| Formula | System | Theory | Remark | ETS − EFS [eV] |
|---|---|---|---|---|
| Si4O5N2/Si(001) | Si dangling bond (backed by three Si, a centre of the Pb family) near the interface, 0.9 Å into the Si from interface 1, total charge +1, reaction: Si-H → bare Si + H in a nearby bond | HISS | one path at one site in one model; the products have a lower arrangement; the same calculation in HSE06 missed its lab check | 0.54 |